Computed values

Within r2SCAN+U, NiCuTl2F6 (P4/mmm, no. 123) is found to have a Cu-site μ_spin magnitude (incl. SOC) of 0.73 μ_B and a Ni-site μ_spin magnitude (incl. SOC) of 1.73 μ_B.
Within DFT-r2SCAN, AgYbF4 (I4/mcm, no. 140) is found to have an Yb-site μ_spin magnitude (incl. SOC) of 0.85 μ_B.
NpAcN2I (P2_1/m, no. 11) was studied in r2SCAN+rVV10, where its Np-site μ_spin magnitude (incl. SOC) equals 2.38 μ_B and its N-site μ_spin magnitude (incl. SOC) equals 0.12 μ_B.
AuCoTa (Cmcm, no. 63) was studied in DFT-r2SCAN, where its Co-site μ_spin magnitude (incl. SOC) equals 1.16 μ_B.
NaIrF6 (C2/m) was studied in DFT-r2SCAN, where its Ir-site μ_spin magnitude (incl. SOC) equals 0.77 μ_B.
Within DFT-r2SCAN, Pt2RhCo5 (I4mm, no. 107) is found to have a Co-site μ_spin magnitude (incl. SOC) of 2.17 μ_B, a Rh-site μ_spin magnitude (incl. SOC) of 0.95 μ_B, a Pt-site μ_spin magnitude (incl. SOC) of 0.40 μ_B and a net spin magnetic moment including spin–orbit interaction of 11.97 μB per formula unit.
Within DFT-r2SCAN, MnTa4Se8 (P63/mmc) is found to have a Mn-site μ_spin magnitude (incl. SOC) of 4.22 μ_B.
CoPt2Zn8 (Immm) was studied in DFT-r2SCAN, where its Co-site μ_spin magnitude (incl. SOC) equals 1.44 μ_B.
FeZrHf2 (Cmcm, no. 63) was studied in DFT-r2SCAN, where its Fe-site μ_spin magnitude (incl. SOC) equals 1.64 μ_B.
Within DFT-r2SCAN, Fe5Pd6Au (Immm) is found to have a Fe-site μ_spin magnitude (incl. SOC) of 3.31 μ_B, a Pd-site μ_spin magnitude (incl. SOC) of 0.33 μ_B and a net spin magnetic moment including spin–orbit interaction of 17.92 μB per formula unit.
VTe4 (P4/nbm, no. 125) was studied in r2SCAN+rVV10, where its V-site μ_spin magnitude (incl. SOC) equals 1.80 μ_B.
NpPbNa2Br8 (P2/m, no. 10) was studied in r2SCAN+rVV10, where its Np-site μ_spin magnitude (incl. SOC) equals 2.83 μ_B.